Calculated properties

Calculations on the (100) face of Ag1 Br2 I1 (C2/m, no. 12) (7.4 Å film) with PBEsol+D3(BJ) yield an E_vac − E_CBM of 5.12 eV. Calculations on ordered LaAl₀.₇₅Ga₀.₂₅ (C2/m, no. 12) with r²SCAN yield an average distance from Al to its 2 nearest neighbors of 2.726 Å and an average distance from Ga to its 2 nearest neighbors of 2.730 Å.